Calculated properties

compound & case & method & remark & result \\
\hline
formation of CN* and H* from HCN* on the Mo/N-terminated β-Mo₂N(001) slab & - & RPBE//rev-vdW-DF2 & not checked against measurements & reaction energy (each species adsorbed separately) -0.16 eV \\
clean (001) surface of C54-type TiSi₂ & reaction MoCp2H2 → C10H11Mo* + H* (by C-H scission, with further changes of bonds; MoCp2H2 = bis(cyclopentadienyl)dihydridomolybdenum), cell footprint 1.57 nm² & rev-vdW-DF2//r²SCAN+rVV10 & r2SCAN+rVV10 missed its lab check on barriers; a higher saddle may lie on the way; the slab has a lower form & transition-state energy (relative to the separated reactants) -1.67 eV \\